DFT results

Task: estimate the PBEsol result for the W-Nb-Ru-Cu compound W2NbRu2Cu (space group P4mm) (at the lattice parameters of Ta2NbRu2Cu).
Answer: density of states within about 0.2 eV of the Fermi energy 1.118 states/eV per atom, Drude ħω_p (rms average over x, y and z) 3.963 eV, ħω_p,ab 4.591 eV, (ρλ)_avg over directions 10.55 10⁻¹⁶ Ω m² and (ρλ)_ab 8.061 10⁻¹⁶ Ω m²

Task: estimate the v2-sregTM result for the La-Ir-Ni compound La2Ir2Ni (space group Immm) ((001)-plane biaxial strain: +4.5%).
Answer: density of states within about 0.2 eV of the Fermi energy 0.534 states/eV per atom

Q: What does LDA give for HgGeS (space group P3m1) ((0001)-plane biaxial strain: -1.2%) (remark: doubtful: it relaxed to a cell whose proportions differ from the given one's by over 8%)?
A: The density of states within about 0.2 eV of the Fermi energy is 0.127 states/eV per atom, the strain energy is 1.086 meV atom⁻¹ and the average in-plane stress (tensile positive) is -0.609 GPa.

Task: estimate the r2SCAN result for CeFeGe3 (cerium iron germanide) (space group I4mm) (+2% axial strain along [001] at fixed cross-section) (remark: doubtful: the average over energy may be far from the value at the Fermi level itself, and can even change the other way).
Answer: density of states within about 0.2 eV of the Fermi energy 0.895 states/eV per atom

Task: estimate the PBEsol result for the Ti-Co-Ag compound Ti4CoAg (space group P4/mmm).
Answer: density of states within about 0.2 eV of the Fermi energy 0.656 states/eV per atom, spin polarization ratio near the Fermi energy -0.45 %, Voigt–Reuss–Hill shear modulus 62.81 GPa, E_VRH 163.9 GPa, C11 239.1 GPa and C12 76.52 GPa

Q: What does LDA give for NiCuP2 (nickel copper phosphide) (space group P-3m1)?
A: The density of states within about 0.2 eV of the Fermi energy is 0.343 states/eV per atom and the avg. Fermi velocity vF is 6.565 10⁵ m/s.

Q: What does PBEsol give for AuCu6Si (gold copper silicide) (space group P-6m2) (remark: doubtful)?
A: The density of states within about 0.2 eV of the Fermi energy is 0.333 states/eV per atom.

Q: What does LDA give for Nb ((001)-plane biaxial strain: -2%)?
A: The density of states within about 0.2 eV of the Fermi energy is 1.471 states/eV per atom, the avg. Fermi velocity vF is 5.720 10⁵ m/s, the strain energy is 12.45 meV atom⁻¹ and the average in-plane stress (tensile positive) is -5.939 GPa.

Task: estimate the r2SCAN result for Na3HgF6 (sodium mercury fluoride) (space group R3) (at 16 GPa) (remark: doubtful: the average over energy may be far from the value at the Fermi level itself, and can even change the other way).
Answer: density of states within about 0.2 eV of the Fermi energy 0.904 states/eV per atom

Q: What does LDA give for ordered W0.5Mo0.5N (space group Amm2)?
A: The density of states within about 0.2 eV of the Fermi energy is 0.539 states/eV per atom.

Q: What does vdW-DF-cx give for the Rh-Al compound Rh5Al3 (space group Cmmm)?
A: The density of states within about 0.2 eV of the Fermi energy is 0.654 states/eV per atom.

Task: estimate the HSE06 result for Sc3PTe2 (space group I4/mmm).
Answer: density of states within about 0.2 eV of the Fermi energy 0.356 states/eV per atom, Voigt–Reuss–Hill shear modulus 39.96 GPa, E_VRH 99.36 GPa, C11 139.4 GPa, C12 59.92 GPa and C13 38.13 GPa

Q: What does r2SCAN give for FeGeN2 (space group P63/mmc)?
A: The density of states within about 0.2 eV of the Fermi energy is 0.443 states/eV per atom, the spin polarization ratio near the Fermi energy is -30.74 %, the Voigt–Reuss–Hill shear modulus is 111.0 GPa, the E_VRH is 271.7 GPa, the C11 is 247.2 GPa and the C12 is 42.99 GPa.

Q: What does PBEsol+SOC give for the Ag-Cu-In compound Ag2CuIn (space group Pmm2)?
A: The density of states within about 0.2 eV of the Fermi energy is 0.289 states/eV per atom and the avg. Fermi velocity vF is 11.23 10⁵ m/s.

Task: estimate the r2SCAN result for CaLaRu2Sn2 (space group P4mm).
Answer: density of states within about 0.2 eV of the Fermi energy 0.571 states/eV per atom

Task: estimate the MS1 result for LaFe2C2 (lanthanum iron carbide) (space group I4/mmm) (+4.5% biaxial (001) strain at constant perpendicular cell length).
Answer: density of states within about 0.2 eV of the Fermi energy 0.518 states/eV per atom, strain energy 51.65 meV atom⁻¹ and average in-plane stress (tensile positive) 14.77 GPa

Task: estimate the MS2 result for Co3PtSi4 (space group R3).
Answer: density of states within about 0.2 eV of the Fermi energy 0.437 states/eV per atom

Task: estimate the r2SCAN+SOC result for the Zr-Ag-Cu compound Zr2AgCu (space group P4/mmm).
Answer: density of states within about 0.2 eV of the Fermi energy 1.007 states/eV per atom and avg. Fermi velocity vF 4.207 10⁵ m/s

Q: What does BEEF-vdW give for the Zr-Co-Ni-Ga compound Zr3CoNi2Ga3 (space group P-62m) (at the lattice parameters of Zr3CoNi2Al3)?
A: The density of states within about 0.2 eV of the Fermi energy is 0.731 states/eV per atom.

Task: estimate the HSE06 result for SrCa2AgN (strontium calcium silver nitride) (space group P4/mmm).
Answer: density of states within about 0.2 eV of the Fermi energy 0.468 states/eV per atom

Task: estimate the LDA result for the Zr-Cd compound Zr2Cd (space group I4/mmm).
Answer: density of states within about 0.2 eV of the Fermi energy 0.762 states/eV per atom and avg. Fermi velocity vF 3.706 10⁵ m/s

Q: What does LDA give for MoAs2 (molybdenum arsenide) (space group C2/m) (at 5 GPa)?
A: The density of states within about 0.2 eV of the Fermi energy is 0.346 states/eV per atom.

Q: What does HSE06 give for Zr6Ga2Al (space group P-62m)?
A: The density of states within about 0.2 eV of the Fermi energy is 0.796 states/eV per atom.

Q: What does LDA (VWN) give for Ni3Zn (space group Pm-3m)?
A: The density of states within about 0.2 eV of the Fermi energy is 1.204 states/eV per atom, the avg. Fermi velocity vF is 2.222 10⁵ m/s, the spin polarization ratio near the Fermi energy is -30.21 % and the highest spin moment of any atom is 0.384 Bohr magnetons.

Q: What does HISS give for V5Si (vanadium silicide) (space group R-3m) (remark: doubtful: the cells may differ in a second way, such as a distortion that only some of them made, so their differences needn't come from the stated change)?
A: The density of states within about 0.2 eV of the Fermi energy is 0.573 states/eV per atom.

Q: What does rMS-RPBEl give for Zr2TiPtSi4 (zirconium titanium platinum silicide) (space group Pm) (remark: doubtful: the average over energy may be far from the value at the Fermi level itself, and can even change the other way)?
A: The density of states within about 0.2 eV of the Fermi energy is 0.395 states/eV per atom.

Task: estimate the HSE06 result for Sc4AsSb2Bi (space group P2/m) (-3.6% biaxial strain in the (001) plane, other dimensions held).
Answer: density of states within about 0.2 eV of the Fermi energy 0.110 states/eV per atom, strain energy 36.20 meV atom⁻¹ and average in-plane stress (tensile positive) -7.088 GPa

Q: What does LAK give for MgHf3N4 (magnesium hafnium nitride) (space group Pm-3m) (under +2.4% shear between [001] and [110])?
A: The density of states within about 0.2 eV of the Fermi energy is 0.142 states/eV per atom, the strain energy is 3.599 meV atom⁻¹ and the shear stress τ is 4.246 GPa.

Q: What does optB88-vdW give for the Ir-Au compound Ir2Au (space group I4/mmm)?
A: The density of states within about 0.2 eV of the Fermi energy is 1.128 states/eV per atom and the avg. Fermi velocity vF is 3.498 10⁵ m/s.

Task: estimate the r2SCAN result for TiCoGe (titanium cobalt germanide) (space group P-62m) (-2.4% [11-20] uniaxial strain).
Answer: density of states within about 0.2 eV of the Fermi energy 0.602 states/eV per atom, spin polarization ratio near the Fermi energy 16.48 %, highest spin moment of any atom 0.666 Bohr magnetons, strain energy 5.028 meV atom⁻¹ and tension-positive uniaxial stress -4.992 GPa

Q: What does BEEF-vdW give for La2Ag2SiSn (space group P3m1)?
A: The density of states within about 0.2 eV of the Fermi energy is 0.188 states/eV per atom.

Task: estimate the PBEsol result for the Co-Al compound CoAl4 (space group I4/mmm).
Answer: density of states within about 0.2 eV of the Fermi energy 0.434 states/eV per atom, Voigt–Reuss–Hill shear modulus 52.14 GPa, E_VRH 134.7 GPa, C11 200.0 GPa, C12 73.78 GPa and C13 70.20 GPa